First-principles data

1. α-cristobalite SiO2(101) surface with 4.9 single silanol groups per nm², Si atom (in H3O2Si; bonded to 2 H and O, and to O of the surface) of the adsorbed product of the step O-SiH3* + H2O2 → O-SiH2(OOH)* + H2 (earlier: SiH3(NiPr2) binds at O-H and loses NiPr2 as HNiPr2), adsorbed at an areal density of 0.61/nm²: PBEsol ΔSCF on r²SCAN+rVV10 geometries (remark: its lab check passed, but had no case like this; the product may have lower forms) Si 2p3/2 BE (vs. E_vac of the adsorbate-free surface, one-point calibration to experiment) 107.66 eV, EB(Si 2p3/2) − EB(substrate Si 2p3/2) -0.75 eV
2. cyclo[CH2CH2CH2CHCH] adsorbed on Al/Cu-terminated η2-CuAl(001) (axes b < c < a): r²SCAN+rVV10//rev-vdW-DF2 (remark: the same calculation in rev-vdW-DF2 missed its lab check on binding energies) harmonic Gibbs free energy of adsorption at 10 Pa and 200 °C 0.05 eV, harmonic Gibbs free energy of adsorption at 10 Pa and 300 °C 0.32 eV, harmonic Gibbs free energy of adsorption at 10 Pa and 400 °C 0.59 eV
3. WN (space group Pm-3m), He migration by the interstitial mechanism, at the highest saddle for diffusion in three dimensions, He next to 6 N, host N displaced off the lattice sites: r2SCAN meta-GGA closest He-N contact 2.14 angstrom, off-center displacement of He from the vacancy at the nearest ideal N site 1.75 angstrom
4. gaseous Ga(C2H5)Cl2: ωB97X-D3(BJ) dipole moment μ 3.03 D
5. a-InGaZnO (In:Ga:Zn = 1:4:1), Ga atom (bonded to 5 O; to 4 O without the defect; 3.58 Å from the defect) at an O vacancy (charge 0; the missing O was bonded to 1 In, 1 Ga and 1 Zn; nearest metals Ga at 1.5 Å, In at 1.6 Å, Zn at 2.2 Å, Ga at 3.3 Å and Ga at 3.6 Å): r2SCAN meta-GGA (remark: not checked against measurements; a learned potential made the glass; with the core hole its sign may differ) Ga 1s XPS binding energy shift (initial-state approximation) referenced to the mean of all Ga sites in the defect-free film 0.32 eV, defect-induced initial-state shift in the Ga 1s binding energy of the same atom 0.09 eV
6. a-InGaZnO (In:Ga:Zn = 3:1:1), Ga atom (bonded to 5 O at 1.89 to 2.07 Å), quenched structure 7, no defects: LAK on r²SCAN geometries (remark: such values missed their lab check; a learned potential made the glass) ⁷¹Ga quadrupolar coupling constant C_Q -15.0 MHz
7. amorphous In-Ga oxide (In:Ga = 1:1), O atom (bonded to 3 Ga; 3.01 Å from the defect) at an O vacancy (charge +2; the missing O was bonded to 1 In and 2 Ga; nearest metals Ga at 1.9 Å, Ga at 2.1 Å, In at 2.4 Å, In at 3.4 Å and In at 3.6 Å): HSE06 on r²SCAN geometries (remark: such values missed their lab check; a learned potential made the glass) ¹⁷O quadrupolar coupling constant C_Q 6.40 MHz
8. Ir_Al defect 5.5 Å beneath the Al-terminated (110) surface of γ-TiAl, Miller indices refer to the four-atom cell: BEEF-vdW on rescaled rev-vdW-DF2 geometries (remark: the same calculation in rev-vdW-DF2 missed its lab check on pure metals) substitution energy of Ir for Al relative to bulk Ir and bulk Al -0.92 eV
9. bare Ta(110), ordered monolayer of the carboxylic acid C7HF5O2 (R-COOH → RCOO* + ½ H2, R = pentafluorophenyl), 3.26 molecules per nm², 2 per cell: rev-vdW-DF2 (remark: not checked against measurements) substrate workfunction (WF) before SAM deposition 4.97 eV
10. 4H-SiC(0001), with one OH on each top Si atom, surface O atom (bonded to H and Si, and to Al of the adsorbate; donating an H bond to O; 0.1 Å above the adsorbate-free surface's top heavy atom) beside intact adsorbed AlMe2(OiPr), coverage 1.02 per nm²: HSE06 ΔSCF on r²SCAN+rVV10 geometries (remark: its lab check passed, but had no case like this; an idealized termination) O 1s BE (vs. E_vac of the adsorbate-free surface, one-point calibration to experiment) 537.57 eV
11. HfO2 on (001)-oriented Si, O atom (bonded to 2 Si at 1.66 to 1.67 Å with an angle of 142°; 1.7 Å from the defect's centre; 0.1 Å into the amorphous HfO2 from the interface) at a Si dangling bond (backed by two Si and one O) (charge 0; spin moment 1 μB; 0.5 Å into the Si from the interface) in a stack: PBEsol ΔSCF on HSE06 geometries (remark: atoms' shifts narrowly missed their lab check; one small model of the interface; the mean of any spin-split line) core-level shift (CLS) of O 1s from its mean binding energy inside the pristine (defect-free) amorphous HfO2 0.80 eV
12. non-crystalline In-Zn oxide of metal composition In:Zn = 1:1, In atom (bonded to 6 O; 3.85 Å from the defect) at an O vacancy holding one H (charge +1; as H on metal; the missing O was bonded to 1 In and 2 Zn; nearest metals Zn at 1.8 Å, In at 2.1 Å, Zn at 2.4 Å, Zn at 3.4 Å and Zn at 3.5 Å): LAK on r²SCAN geometries (remark: such values missed their lab check, which had only other elements; a learned potential made the glass; the structure isn't a minimum in HSE06) ¹¹⁵In quadrupole coupling C_Q (eQV_zz/h) -190 MHz
13. wurtzite AlN (space group P63mc), Sc on Al's site next to interstitial N, charge -3, Cs symmetry, atom: the defect's N, with 5 Al, 1 Sc and 3 N as neighbours: r2SCAN meta-GGA highest local vibrational mode (LVM) frequency with only this atom allowed to move 771 1/cm, ν̃_E (intermediate-stiffness axis, all other atoms fixed) 692 1/cm, lowest principal Einstein frequency of the atom with the rest of the lattice held fixed 615 1/cm
14. a shorted capacitor of wurtzite Al0.67Sc0.33N (0001) between Ti-ended TiN(111) electrodes, 8 cation planes thick, ordered alloy with zigzag chains of the rarer cation, rock-salt TiN strained to fit the film, abrupt single-domain model, with Sc in place of all the outermost cations at its top interface: LDA on r²SCAN+rVV10 geometries (remark: not checked against measurements; the electrode is strained by up to 5.6%; carriers spilled into the film in r2SCAN+rVV10, so barriers and fields reflect a pinned band edge, not the interface; such voltages were far off in lab checks, mostly with the wrong sign) built-in potential at zero displacement field (top minus bottom electron barrier) -0.63 V
15. β-Si3N4(0001) surface terminated with 6.0 NH2 and 6.0 NH per nm², loss peak (mostly the scissor of NH2 bonded to Hf and Si) in the infrared difference spectrum (after less before, reacting groups only, field normal to the surface, 20 cm-1 line width) of the step N-Hf(NH2)(NMe2)2* + NH3 → N-Hf(NH2)2(NMe2)* + HNMe2 (earlier: Hf(NMe2)4 binds at N-H and loses NMe2 as HNMe2, then NH3 replaces the grafted group's NMe2 with NH2, releasing HNMe2), in-plane cell area of 1.5 nm²: r²SCAN+rVV10 (remark: not checked against measurements; the product may have lower forms) lost infrared intensity, normalised to one cell and quoted for a single line of matching height 2.6 km/mol
16. C (space group Fd-3m), Hg on C's site, charge 0, spin 1, about C2v symmetry, nucleus: C with 4 C at 1.49 to 1.57 Å, 1.49 Å from the atom with the most spin, mean of 4 alike: r²SCAN on HSE06 geometries net unpaired spin inside the atomic Voronoi polyhedron -0.002 electrons
17. free-standing ZrO2 slab (parent phase: polar orthorhombic Pca21, orientation: (100), cation layers: 6), polarization axis c, 1×2 in-plane supercell, no surface passivation, 1 Zr replaced by Be plus 1 O vacancy per 51 Å², substitution in the cation layer nearest the surface: one-shot HSE06 on r²SCAN+rVV10 orbitals and geometries (remark: the same calculation in r2SCAN+rVV10 missed its lab check; the doped film is only metastable with the dopants in the middle; includes a rearrangement of a face with the dopants in the middle) E(Be at site) − E(Be at mid-film), negative if favorable -1.778 eV per Be
18. amorphous GeS2, reaction S-S + HCl → S-Cl + H-S of one molecule with one S-S bond, at one 2.06 Å bond picked for a low transition state, with the attacked S bonded to 1 S and 1 Ge, and the leaving S to 2 S at an angle of 107° to the bond, in the product: r²SCAN+rVV10 (remark: a learned potential made the glass) distance between the attacked and leaving S atoms 3.25 angstrom, internuclear distance r between the attacked sulfur and the chlorine of the attacking molecule 2.09 angstrom, Cl(molecule)–H(transferred) distance 3.45 angstrom, distance d(S–H) between the leaving and transferred atoms 1.36 angstrom
19. amorphous In-Zn oxide (In:Zn = 2:1), O vacancy holding one H (charge 0; with one electron trapped on metals): LAK on r²SCAN geometries (remark: not checked against measurements; a learned potential made the glass; such forms are almost never the stable ones; most sites may ionize in a larger cell; some sites aren't minima in HSE06; some sites ionize in HSE06; some sites have a separate and much higher structure than the next lower charge's) total In, Ga and H hyperfine broadening of the ESR signal (1σ), average of 11 sites 310.6 mT, second-moment width √M2 of the whole EPR spectrum from In, Ga and H hyperfine couplings (lowest of 11 sites) 161.4 mT, σ of the entire EPR pattern (In, Ga and H hfs), max of 11 sites 525.7 mT, spread in overall ESR rms width from combined In, Ga and H hfs (1σ over 11 sites) 121.6 mT
20. clean monoclinic HfO2(001) surface, F atom (bonded to 2 Hf of the surface) of reacted MoF6 (split into F4Mo (on Hf and O) and 2 × F (on Hf)), adsorbed at an areal density of 0.95/nm²: HSE06 ΔSCF on r²SCAN+rVV10 geometries (remark: its lab check passed, but had no case like this; the surface is metastable, as it has a lower form; other products may be lower) F 1s BE (vs. E_vac of the adsorbate-free surface, one-point calibration to experiment) 690.17 eV
21. Ge atom inserted into amorphous Cu50Zr50, geometry-optimized from the largest cavities, site average: RPBE on r²SCAN geometries (remark: not checked against measurements; a learned potential made the glass; other atoms move most in some hops) solution energy at the saddle point of the lowest-barrier hop, relative to bulk Ge -0.17 eV
22. cubic Sc2O3, Rh on the Sc site (RhSc), 8a site, CN = 6 (O), d_avg = 2.12 Å: r2SCAN meta-GGA closest rhodium–oxygen distance, charge state -2 2.34 angstrom, distance of the Rh atom from the lattice site, charge -2 0.02 angstrom, closest rhodium–oxygen distance, charge state -4 2.06 angstrom, distance of the Rh atom from the lattice site, charge -4 1.21 angstrom
23. aqueous-phase H3PO4 attack that cleaves the Sc–O bond of the Sc-silicate model cluster Sc(OH)2(H2O)-OSi(OH)3, with 3 extra explicit water molecules and 1 M etchant, route where the new group first attaches to the metal: PBE0-D3(BJ)/SMD//B3LYP-D4 (remark: this method missed its lab check; includes the metal's uptake of water; the metal may hold too few waters; forms with a further bridge, which can be much lower, were left out) reactant-complex free energy at 25 °C, referenced to the free reactants -82.8 kJ mol⁻¹, Gibbs free energy of the first transition state (Sc-O bond formation) relative to the separated reactants at 25 °C -58.1 kJ mol⁻¹, ΔG of the first intermediate (bond unbroken, new non-aqua ligand on the metal) vs. separated reactants at 25 °C -115.2 kJ mol⁻¹, free energy of the hydrogen-transfer transition state TS2 with respect to the isolated reactants at 25 °C -76.4 kJ mol⁻¹, relative Gibbs energy ΔG of INT2 (bond uncleaved, incoming non-water group bound to the metal, 25 °C, separated reactants as zero) -78.2 kJ mol⁻¹, Gibbs free energy of TS3 (Sc-O bond cleavage) relative to the separated reactants at 25 °C -67.8 kJ mol⁻¹
24. hydroxylated monoclinic ZrO2 (-111) facet with 4.5 μ-OH groups per nm², C atom (bonded to 3 H and C; C-C 1.54 Å; one of 2 alike) of intact adsorbed AlEt3, adsorbed at an areal density of 0.75/nm²: PBEsol ΔSCF on r²SCAN+rVV10 geometries (remark: its lab check passed, but had no case like this; a bond of the surface opens) C 1s BE (vs. E_vac of the adsorbate-free surface, one-point calibration to experiment) 289.12 eV
25. an O vacancy with added 2 H near the interface of monoclinic HfO2(001) on amorphous SiO2, 0.7 Å into the monoclinic HfO2 from interface 1: HISS (remark: one site in one model; shallow levels aren't counted; the passivant doesn't stay bonded at the defect; a nearby site is lower; a lower state of another sort isn't counted; its depth differs with its charge) most stable charge state for EF at the valence band maximum of monoclinic HfO2 4 e, lowest-formation-energy charge state for EF at the conduction band edge of m-HfO2 -2 e
26. In vacancy close to the interface between Al2O3 and the In-terminated InP(001) surface, site 1.2 Å inside InP from interface 1, where the upper (001) face of InP, terminated by cations, meets Al2O3, with 2 O and 2 P nearest neighbours: HSE06 hybrid DFT (remark: one site in one model; a metastable level; the defect moves or rebonds away from this site; this method missed its lab check) Fermi level position above the InP VBM where the stable charge state changes between 0 and -1 1.10 eV, E_CBM(InP) − ε(0/-1) 0.22 eV, 0/-1 trap level above the valence band edge of amorphous Al2O3 2.82 eV, thermodynamic transition level (0/-1), energy below the conduction band minimum of amorphous Al2O3 2.61 eV
27. polar orthorhombic (Pca21) Hf0.5Zr0.5O2 with Al on 6.25% of the cation sites and F on 3.12% of the anion sites, stress-free, one quasi-random Hf15Zr15Al2O62F2 cell: r2SCAN meta-GGA (remark: not checked against measurements) isotropic aggregate bulk modulus, (KV + KR)/2 194 GPa, G_VRH 100 GPa
28. near-interfacial nitrogen vacancy in the Al2SiO5/GaN(0001) system, 4.1 Å into the GaN from interface 1, the Ga face, (0001), of GaN against Al2SiO5, at a site bonded to 4 Ga, Fermi level at the VBM of GaN, against N2 molecules: r2SCAN meta-GGA (remark: one site in one model; not checked against measurements) ΔEf, charge state +3 2.14 eV, ΔEf, charge state +2 2.01 eV, ΔEf, charge state +1 1.87 eV, ΔEf, charge state 0 4.15 eV, ΔEf, charge state -1 6.63 eV
29. gaseous ScCl2(OSiMe3), name: dichloro(trimethylsiloxo)scandium: G0W0@ωB97X-D3(BJ)//ωB97X-D3(BJ) (remark: not checked against measurements) negative of the energy of occupied level 13 relative to vacuum, counted from the highest, degenerate levels grouped 23.2 eV, negative of the energy of occupied level 14 relative to vacuum, counted from the highest, degenerate levels grouped 23.9 eV, negative of the energy of occupied level 15 relative to vacuum, counted from the highest, degenerate levels grouped 29.3 eV
30. AlClI(a) → AlI(a) + Cl(a) on the Al-terminated (10-11) face of Ni2Al3: r²SCAN+rVV10//rev-vdW-DF2 (remark: the same calculation in rev-vdW-DF2 missed its lab check) intrinsic activation energy of the surface step, from the adsorbed reactant 0.18 eV
31. gaseous GeHI, name: iodogermylene: binary-encounter-Bethe (BEB) theory on G0W0 levels//ωB97X-D3(BJ) (remark: not checked against measurements) total electron impact ionisation cross-section at 10 eV 0.239 Å², total electron impact ionisation cross-section at 12 eV 1.51 Å², total electron impact ionisation cross-section at 15 eV 3.65 Å², total electron impact ionisation cross-section at 20 eV 6.28 Å², total electron impact ionisation cross-section at 30 eV 9.15 Å², total electron impact ionisation cross-section at 50 eV 10.4 Å²
32. gas-phase ligand-exchange TS for IrHF5 + AlH3 → IrH2F4 + AlH2F, quartet path, step 1 of 2: ωB97X-D3(BJ) r_Al–F (bond formed during the reaction) 1.79 angstrom, MBO of the Al–F bond that forms in the reaction 0.69